DFT results

ordered AlP0.5As0.5 [No. 160], (0001)-plane biaxial strain: -1% | GW (G₀W₀@PBE) | calculated energy gap 1.97 eV